compound  symmetry  case  functional  remark  result
Ni2 Sc2 Sn1(100) surface  P4/mbm, No. 127  slab thickness = 7.0 Å  r2SCAN  doubtful: it includes the strain energy of another functional's geometry  surface formation energy 1.56 J m-2
Mg3 P1 Sb1  Cmme, No. 67  -  PBEsol  -  computed bandgap 0.00 eV
C2 Hf1 Si1(112̄0) surface  R3m, No. 160  slab thickness = 5.0 Å  PBE  -  surface formation energy 1.74 J m-2
N1 Na1 Sn1(112̄0) surface  P6₃mc, No. 186  slab thickness = 8.3 Å  r2SCAN+D3(BJ)  -  IP 3.55 eV
Ga1 In1 Mg1 O4(112̄0) surface  R3m, No. 160  slab thickness = 5.1 Å  MACE-MPA-0 (machine-learned potential)  -  surface formation energy 1.11 J m-2
Al2 N5 Sc3(100) surface  C2/m, No. 12  slab thickness = 17.6 Å  SevenNet-0 (machine-learned potential)  -  surface formation energy 2.34 J m-2
Ca1 Ge1 H2 O4  I4̄2d, No. 122  -  r2SCAN  -  effective mass of electrons 0.44 m_e
C1 Ta2(001) surface  Fd3̄m, No. 227  slab thickness = 6.6 Å  optB88-vdW  -  workfunction 4.38 eV